First-principles data

Q: What does ωB97X-D3(BJ) give for gaseous WCl5(SH)⁺ (doublet, cation of: pentachloro(sulfanyl)tungsten)?
A: The Hirshfeld charge q(W) is 0.57 e, the algebraically smallest Hirshfeld charge of an individual chlorine atom is -0.01 e, the Hirshfeld charge of the most positive chlorine atom is 0.09 e, the hydrosulphide ligand charge (Hirshfeld) is 0.29 e, the Hirshfeld spin on W is 0.01 and the min. Hirshfeld spin on one Cl atom is -0.01.

Task: estimate the binary-encounter-Bethe (BEB) theory on Hartree-Fock orbitals with an ωB97M-V threshold result for gaseous AlMe(SMe) (name: (methanethiolato)(methyl)aluminium) (remark: not checked against measurements).
Answer: electron collisional ionisation rate coefficient in a Maxwellian plasma with kT_e = 2 eV 9.7e-16 m³/s, electron collisional ionisation rate coefficient in a Maxwellian plasma with kT_e = 3 eV 5.4e-15 m³/s, electron collisional ionisation rate coefficient in a Maxwellian plasma with kT_e = 5 eV 2.7e-14 m³/s and electron collisional ionisation rate coefficient in a Maxwellian plasma with kT_e = 10 eV 1.1e-13 m³/s

Q: What does r2SCAN with spin–orbit coupling give for A15 Nb3Pt [Pm-3n] (r2SCAN structure) (remark: the lattice has imaginary phonons at 295 K in one or more functionals)?
A: The ballistic conductance per unit area across the (001) plane is 0.393 ×10¹⁵ S/m², the ballistic conductance per unit area across the (110) plane is 0.413 ×10¹⁵ S/m² and the ballistic conductance per unit area across the (111) plane is 0.424 ×10¹⁵ S/m².

Task: estimate the harmonic transition-state theory on r2SCAN+rVV10//rev-vdW-DF2 result for the decomposition of surface-bound CH3C(CH3)OH to surface-bound CH3C(CH3)O and hydrogen adatom on Co(0001) (remark: the same calculation in rev-vdW-DF2 missed its lab check on barriers).
Answer: log10 of the forward rate coefficient in s⁻¹ at 200 °C 6.6, log10 of the forward rate coefficient in s⁻¹ at 300 °C 7.7, log10 of the forward rate coefficient in s⁻¹ at 400 °C 8.6 and 300 °C reverse rate constant per site at unit coverages, log10(k/s⁻¹) -2.8

Task: estimate the harmonic transition-state theory on optB88-vdW//rev-vdW-DF2 result for the reaction Mo(N(CH3)2)2(NH3)* → Mo(N(CH3)2)(NH3)* + N(CH3)2* on Mo/N-terminated β-Mo2N(001) (remark: the same calculation in rev-vdW-DF2 missed its lab check on barriers).
Answer: log10 of the forward rate coefficient in s⁻¹ at 200 °C 1.8, log10 of the forward rate coefficient in s⁻¹ at 300 °C 3.8, log10 of the forward rate coefficient in s⁻¹ at 400 °C 5.3 and 300 °C reverse rate constant per site at unit coverages, log10(k/s⁻¹) 9.9

Q: What does rev-vdW-DF2 give for the decomposition of surface-bound BHN(CH3)2 to surface-bound BN(CH3)2 and hydrogen adatom on W(110) (remark: not checked against measurements)?
A: The reaction energy for separately adsorbed reactants and products is -0.10 eV.

Q: What does r2SCAN+rVV10 give for the reaction [C3H7O]* + Hf(NMe2)4 → NMe2* + [C3H7O]Hf(NMe2)3 (Hf(NMe2)4 = tetrakis(dimethylamido)hafnium) at a full inhibitor layer of isopropanol (bound by iPrOH → C3H7O* + ½ H2; 3.8 per nm²) on bare Ru(0001) (1.57 nm² cell) (remark: not checked against measurements)?
A: The ΔEr for forming the adsorbed products from the non-interacting reactants is -0.63 eV.

Task: estimate the r2SCAN+rVV10 result for EtOH adsorbed on AlN(0001), with NH2 on three in four of the top Al atoms and NH3 on the rest (coverage 1.00 per nm², intact) (remark: the slab has an unscreened polarization field).
Answer: slab deformation energy 0.06 eV, E_def(adsorbate) 0.01 eV, interaction energy of the deformed adsorbate and surface -0.55 eV and nonlocal dispersion contribution to the adsorption energy -0.18 eV

Task: estimate the r2SCAN-D4/SMD//B3LYP-D4 result for the cleavage of the Ge–O bond by aqueous F⁻ in the GeCl2(OH)-OGeH3 cluster model of GeO2 (3 further explicit waters, etchant at 1 mol/L, associative path) (remark: this method missed its lab check; the change with temperature is unreliable).
Answer: per-bond log10 TST rate (rate in s⁻¹) for 1 M etchant at T = 80 °C 7.7

Q: What does HSE06-D3(BJ)//r2SCAN+rVV10 give for the reaction Ge (second layer) + Si (top layer) → Ge (top layer) + Si (second layer) (direct exchange between the top two layers; the two bonded atoms swap places directly, with no adatom or vacancy to help) on Cl/Si(001)-(2×1) with ε∥ = −1.5% (2.29 nm² cell) (remark: not checked against measurements)?
A: The activation barrier is 3.68 eV and the reverse activation energy is 3.35 eV.

Task: estimate the a collision-limit estimate on CCSD(T)//PBE0-D3(BJ) result for the gas-phase reaction RuCp(allyl)(CO) → RuCp(allyl) + CO (remark: not checked against measurements).
Answer: log₁₀ of the upper-bound high-pressure-limit rate coefficient in s⁻¹ at 200 °C -4.3, log₁₀ of the upper-bound high-pressure-limit rate coefficient in s⁻¹ at 300 °C -0.3 and log₁₀ of the upper-bound high-pressure-limit rate coefficient in s⁻¹ at 400 °C 2.4

Q: What does HSE06 hybrid DFT give for a manganese substitutional on copper in cuprite Cu2O (remark: this method missed its lab check on levels)?
A: The photoluminescence linewidth at 300 K for recombination of a valence-band hole with the defect in charge state 0 is 0.19 eV.

Q: What does HSE06 hybrid DFT give for Si-doped polar orthorhombic (Pca2_1) Hf0.5Zr0.5O2 with Si on 6.25% of the cation sites and uncompensated vacancies on 1.56% of the O sites (stress-free, one quasi-random Hf15Zr15Si2O63 cell, single domain, axis 1 the long one and 3 along the polarization as counted from fluorite) (remark: not checked against measurements; the polar phase is strongly distorted)?
A: The C44 is 79 GPa, the C55 is 7 GPa and the C66 is 87 GPa.

Task: estimate the DD-PBE0 on HSE06 geometries result for C on N's site next to a vacancy of N in Si2N2O [Cmc21] (charge -1, spin 1/2, about C1 symmetry, nucleus: Si with 1 O at 1.66 Å, 1 N at 1.75 Å and 1 C at 1.76 Å, 2.99 Å from the atom with the most spin).
Answer: net unpaired spin inside the atomic Voronoi polyhedron 0.167 electrons

Task: estimate the r2SCAN+rVV10 result for Me3Al on the unpassivated NiO(100) surface (coverage 0.73 per nm², intact) (remark: not checked against measurements; no Hubbard U; counts from the monomer, though the vapour can be largely dimers).
Answer: adsorption energy E_ads (negative = exothermic) -2.37 eV

Q: What does HSE06 (partly with r2SCAN force constants) + T-matrix and Boltzmann transport give for a substitutional tin atom in cubic diamond (C) (neutral) (remark: the same calculation in r2SCAN missed its lab check; from a small supercell, whose images affect the defect strongly)?
A: The threshold defect concentration (10% decrease in lattice thermal conductivity κ_lat, 300 K) is 1e+18 cm⁻³ and the threshold defect concentration (50% decrease in lattice thermal conductivity κ_lat, 300 K) is 1.6e+19 cm⁻³.

Q: What does r2SCAN meta-GGA give for an O atom (bonded to 3 In and 1 Zn; 2.70 Å from the defect) at interstitial H (charge +1; as a hydroxyl; nearest metals Zn at 2.4 Å, In at 2.5 Å, Zn at 2.5 Å, In at 2.6 Å and In at 2.6 Å) in amorphous 4:2:3 indium-gallium-zinc oxide (remark: not checked against measurements; a learned potential made the glass; without the cell's charged background, about 0.2 eV higher per unit of positive charge; with the core hole its sign may differ)?
A: The initial-state O 1s core-level binding energy shift relative to the O average in the defect-free film is -0.15 eV and the O 1s binding energy shift in the initial-state approximation, relative to the same atom without the defect is 0.09 eV.

Q: What does DFT-LDA give for Ba-doped tetragonal (P42/nmc) ZrO2 with Ba on 3.12% of cation sites and compensating vacancies on 1.56% of O sites (clamped to the polar phase's (111) plane at +3% biaxial strain, in its own lowest orientation, one quasi-random Zr31BaO63 cell) (remark: not checked against measurements; the tetragonal cell is distorted, and is tetragonal only on average)?
A: The smallest pseudocubic lattice constant is 5.125 Å, the intermediate pseudocubic lattice parameter is 5.132 Å and the longest cell edge in the pseudocubic setting is 5.183 Å.

Task: estimate the DFT (PBEsol) result for a rutile-type TiO2–GeO2 superlattice with (001) interfaces (2 and 1 cation planes in turn, stress-free, space group P21/c, the ideal rutile cell's axes a ≤ b) (remark: the same calculation in PBEsol on the r2SCAN+rVV10 structure missed its lab check).
Answer: electronic dielectric constant along a 6.17, clamped-ion permittivity along the b axis 6.06 and cc component of the high-frequency dielectric tensor ε∞ 7.27

Task: estimate the PBE0-D3(BJ)//ωB97X-D3(BJ) result for the gas-phase dissociation SiMeF2 → SiF2 + CH3 (remark: not checked against measurements).
Answer: D_0 1.94 eV

Task: estimate the rev-vdW-DF2 result for the surface reaction Ti(NH)I* + H* ⟶ Ti(NH)* + HI* on the N/Ti-terminated TiN(100) slab (remark: this method missed its lab check; no saddle, and the path may rise further; the top lies below the separated reactants or products).
Answer: barrier along the proposed path, relative to the separately adsorbed reactants 2.28 eV

Task: estimate the LAK with a full core hole on r2SCAN geometries result for an O atom (of a hydroxyl; neighbours In at 2.12 Å (which has 7 O), In at 2.18 Å (6 O); H at 0.992 Å; 0.99 Å from the defect) at interstitial H (charge +1; as a hydroxyl; nearest metals In at 2.4 Å, In at 2.8 Å, Zn at 2.8 Å, In at 2.8 Å and In at 2.9 Å) in amorphous 3:1:1 indium-gallium-zinc oxide (remark: such values missed their lab check; a learned potential made the glass).
Answer: O K-edge XAS onset shift vs. the same atom in the defect-free structure 1.96 eV and defect-induced shift of the same atom's O K-edge absorption centroid 1.24 eV

Task: estimate the r2SCAN+rVV10//rev-vdW-DF2 result for the reaction CH3C(O)CHC(CH2)O* → CH3CCHC(CH2)O* + O* on Co/Si-terminated CoSi(100) precovered with 15.4 Si per nm² (1.17 nm² cell) (remark: not checked against measurements; the surface itself rearranges; an adsorbed state may be short-lived; the slab's lower magnetic state isn't used).
Answer: reaction energy for separately adsorbed reactants and products -1.25 eV

Task: estimate the r2SCAN+rVV10 result for (Sc, Mo)-codoped t-ZrO2 (P42/nmc) with dopants on 6.25% and 3.12% of cation sites, respectively (stress-free, one quasi-random Zr29Sc2MoO64 cell).
Answer: cell volume normalised by the number of cation sites 33.50 Å³